DFT results

## Mn-substituted m-phase HfO₂ (P21/c) with a Mn cation fraction of 9.38% and a compensating O-vacancy fraction of 4.69%, unstressed, disorder represented by a single Hf₂₉Mn₃O₆₁ quasirandom cell
r2SCAN+rVV10 results
Q_Bader(Mn), mean: 1.51 e
Q_Bader(Hf), mean: 2.71 e
Q_Bader(O), mean: -1.36 e

## P42/nmc tetragonal Hf₀.₅Zr₀.₅O₂, Mn on 3.12% of cation sites, compensating O vacancies on 1.56% of O sites, unstressed, disorder represented by a single Zr₁₆Hf₁₅MnO₆₃ quasirandom cell
r2SCAN+rVV10 results
Q_Bader(Mn), mean: 1.52 e
Q_Bader(Hf), mean: 2.73 e
Q_Bader(Zr), mean: 2.70 e
Q_Bader(O), mean: -1.36 e

## polar orthorhombic Hf₀.₅Zr₀.₅O₂ (space group 29) with cation-site Mn at 6.25% and compensating O vacancies on 3.12% of the O sublattice, unstressed, disorder represented by a single Hf₁₅Zr₁₅Mn₂O₆₂ quasirandom cell
r2SCAN+rVV10 results
Q_Bader(Mn), mean: 1.50 e
Q_Bader(Hf), mean: 2.72 e
Q_Bader(Zr), mean: 2.68 e
Q_Bader(O), mean: -1.36 e